crystal; symmetry; theory; elastic shear modulus [GPa]; modulus of elasticity [GPa]; Poisson's ratio; density [g cm⁻³]; bulk modulus [GPa]; universal anisotropy index A^U
BaIr2O6; P-31m; r2SCAN; 33.3; 89.6; 0.34; 7.55; 81.5; 1.7